First-principles data

Within r2SCAN meta-GGA, Sr2La3C10 [I4/mmm] is found to have a width of the clear window above the lowest plasmon of 0.41 eV, a width of the hyperbolic range of photon energy of 0.21 eV, a chroma C* of 45, a lightness L* of 54, a redness a* of 28 and a yellowness b* of 36.
Al<sub>2</sub>Ca<sub>5</sub>Sb<sub>6</sub> [#55] (gap: HSE06, wavelength: 365, period: 100, width: 30, height: 100) was studied in Meep, on r²SCAN with the gap of HSE06, where its wire-grid extinction ratio at 365 nm equals 32.6 dB and its wire-grid transmittance at 365 nm equals 71 %.
Within r2SCAN meta-GGA, LiCd [P-6m2] is found to have an energy of formation of -0.15 eV per atom.
Within PBEsol, with HSE06's band energies, BeCdSe<sub>2</sub> [#122] (carriers: holes) is found to have a hole mobility from full matrix elements, along the best axis of 68 cm²/(V s), a hole mobility in the basal plane, where the crystal is tetragonal, trigonal or hexagonal of 58 cm²/(V s), a hole mobility along c, where the crystal is tetragonal, trigonal or hexagonal of 68 cm²/(V s), a weighted hole mobility, the mobility times the density-of-states mass to the power 3/2 of 38 cm²/(V s), a momentum relaxation time of holes of 25 fs and a size of the Seebeck coefficient with 10¹⁸ holes per cm³, by that model of 440 μV/K.